formula  space group  case  theory  remark  result
CaMgP2Se6  No. 146  ultrathin sheet, 1L  r²SCAN+rVV10  -  directionally averaged hole effective mass (harmonic mean) 0.817 m0
magnesium tantalum selenide (MgTa2Se4)  No. 58  -  MS2  -  directionally averaged hole effective mass (harmonic mean) 0.669 m0
In7GaSe8  Cm  -  r²SCAN+D3(BJ)  -  directionally averaged hole effective mass (harmonic mean) 0.232 m0
Zn2SiGeP4  No. 82  -  GLLB-SC  -  directionally averaged hole effective mass (harmonic mean) 0.333 m0
γ-PdCl2  No. 14  ultrathin sheet, layer count 4  rev-vdW-DF2  -  directionally averaged hole effective mass (harmonic mean) 1.424 m0
rubidium gold silicide (RbAu3Si)  No. 160  -  TASK  doubtful: the gap is so narrow that the bands may be inverted  directionally averaged hole effective mass (harmonic mean) 0.285 m0
Tl2LiAgI2Cl2  No. 25  -  BEEF-vdW  doubtful  directionally averaged hole effective mass (harmonic mean) 1.309 m0
lithium rhodium sulfide (LiRhS2)  No. 164  -  SCAN  -  directionally averaged hole effective mass (harmonic mean) 1.271 m0
BaY2O4  Fd-3m  -  AK13  -  directionally averaged hole effective mass (harmonic mean) 1.641 m0
copper cadmium hafnium sulfide (Cu2CdHfS4)  No. 42  -  r2SCAN meta-GGA  -  directionally averaged hole effective mass (harmonic mean) 1.353 m0
Hf2ZrS2Se4  No. 12  ultrathin sheet, 1L  GLLB-SC  -  directionally averaged hole effective mass (harmonic mean) 0.237 m0
YSiTe3  No. 162  -  v2-sregTM  -  directionally averaged hole effective mass (harmonic mean) 0.369 m0
ZrTeS4  No. 10  ultrathin sheet, 1L  rVV10  -  directionally averaged hole effective mass (harmonic mean) 0.316 m0
barium copper oxide (BaCuO4)  No. 2  -  GAM  doubtful  directionally averaged hole effective mass (harmonic mean) 2.682 m0
SrBaCdPbTe4  P-1  -  DFT (PBEsol)  doubtful  directionally averaged hole effective mass (harmonic mean) 0.506 m0
magnesium cadmium zinc telluride (Mg2CdZnTe4)  No. 8  -  HSE06 hybrid DFT  -  directionally averaged hole effective mass (harmonic mean) 0.400 m0
mercury zinc telluride (HgZn4Te5)  No. 119  -  r²SCAN+D3(BJ)+SOC  -  directionally averaged hole effective mass (harmonic mean) 0.156 m0
BiSeBr  No. 156  ultrathin sheet, layer count 2  r²SCAN+D3(BJ)  -  directionally averaged hole effective mass (harmonic mean) 1.254 m0
lanthanum scandium lutetium sulfide (LaScLu2S6)  No. 31  -  r2SCAN meta-GGA  -  directionally averaged hole effective mass (harmonic mean) 0.643 m0; energy of mixing ΔE_mix (reference states: LaLuS3 and ScLuS3, both in space group Pnma) 6.959 meV per atom
Sr3As2  P-3m1  -  DFT (PBEsol)  -  directionally averaged hole effective mass (harmonic mean) 0.256 m0
BSe  No. 42  ultrathin sheet, layer count 2  v2-sregTM  doubtful: the result may owe much to the strain of another method's geometry  directionally averaged hole effective mass (harmonic mean) 7.020 m0
ZrSe2  P63mc  sheet, 3 layers  TASK  -  directionally averaged hole effective mass (harmonic mean) 0.228 m0
thallium mercury selenide (Tl2HgSe2)  No. 55  -  PBEsol+D3  -  directionally averaged hole effective mass (harmonic mean) 1.692 m0
magnesium zirconium titanium oxide (Mg4Zr3TiO12)  No. 2  -  optPBE-vdW  -  directionally averaged hole effective mass (harmonic mean) 0.903 m0
hafnium tin sulfide (HfSnS4)  No. 26  -  vdW-DF-cx  doubtful: the gap is so narrow that the bands may be inverted  directionally averaged hole effective mass (harmonic mean) 0.863 m0
SiTe2  No. 92  -  DFT (PBEsol)  -  directionally averaged hole effective mass (harmonic mean) 0.284 m0
Ba2Sr4Te5S  No. 2  -  GAM  -  directionally averaged hole effective mass (harmonic mean) 0.439 m0; energy of mixing ΔE_mix (reference states: BaSr2S3 and BaSr2Te3, both in space group C2/c) 28.75 meV per atom
BaRa2Al3Si3H3  No. 146  -  HLE17  doubtful  directionally averaged hole effective mass (harmonic mean) 0.761 m0
Al6AsN5  No. 157  -  r2SCAN meta-GGA  doubtful  directionally averaged hole effective mass (harmonic mean) 1.710 m0
cesium rubidium palladium selenide (CsRb3Pd2Se4)  No. 8  -  DFT (PBEsol)  -  directionally averaged hole effective mass (harmonic mean) 1.233 m0; modulus of rigidity (Hill average) 13.16 GPa; modulus of elasticity (Hill average) 34.32 GPa; maximum phonon frequency at Γ (simulation cell) 235.1 cm^-1; energy of mixing ΔE_mix (reference states: Rb2PdSe2 and Cs2PdSe2, both in space group Immm) 3.605 meV per atom; Voigt-Reuss-Hill Poisson ratio ν_VRH 0.304
TaOI2  No. 12  ultrathin sheet, layer count 2  r²SCAN+D3(BJ)  doubtful  directionally averaged hole effective mass (harmonic mean) 1.067 m0
RbLi2SbBr6  No. 148  -  DFT-LDA  -  directionally averaged hole effective mass (harmonic mean) 2.189 m0